| crystal | space group | functional | formation energy [eV/atom] |
|---|---|---|---|
| TiW6 | R-3m | HSE06 | -0.06 |
| Ta4AgPd5 | Cmmm | PET-OMat-S (machine-learned potential) | -0.20 |
| ScNiCu | Cmcm | PET-OMat-S (machine-learned potential) | -0.38 |
| HfPtGa | P-6m2 | HSE06 | -0.97 |
| Rb2SrPb2Se4 | C2/m | PET-MAD-S 1.6 (machine-learned potential) | -1.27 |
| HgPbF6 | R-3 | RPA@r2SCAN | -1.74 |
| HfNbRuZn | I4/mmm | r2SCAN | -0.27 |
| BaAg2SiS4 | I-42m | MS1 | -0.95 |
| TiAuAl | F-43m | LDA | -0.49 |
| In3Al2P4Sb | Imm2 | PBEsol | -0.26 |
| ZnAl2HfN4 | I-42m | r2SCAN | -1.30 |
| RuPt5 | Cmmm | r2SCAN | 0.02 |